At the r2SCAN + Kubo-Greenwood on PBEsol geometries level, non-crystalline Co₅₀Ti₅₀ (quenched from the melt, FM start, no thermal vibrations) (remark: the same calculation in PBEsol missed its lab check on glasses; some moments ended antiparallel, which may not be the lowest order; this functional tends to overestimate metals' moments; a learned potential made the glass) shows a spin-resolved residual resistivity, spin parallel to the initial moments of 390 μΩ cm and a ρ0 of the antiparallel-spin channel alone, relative to the starting moments of 420 μΩ cm. At the LAK on r2SCAN geometries level, cubic BN (F-43m) with S on 3.12% of the N sites (2.7×10²¹ cm⁻³) (periodic array of neutral dopants, at the undoped r2SCAN lattice, no spin-orbit coupling) (remark: not checked against measurements) shows a Fermi level position above the CBM (pristine host, same electron density, compensating jellium) of 0.725 eV.